When an O atom (bonded to 2 Ga and 1 Zn; 3.40 Å from the defect) at interstitial H (charge -1; as H on metal; nearest metals Ga at 1.6 Å, Zn at 2.5 Å, Zn at 2.8 Å, Ga at 3.1 Å and Ga at 3.2 Å) in amorphous InGaZnO4 (cooled at 270 K/ps) is calculated with LAK on r2SCAN geometries (remark: such values missed their lab check; a learned potential made the glass; usually not the lowest form at this charge), the ¹⁷O C_Q is 5.56 MHz.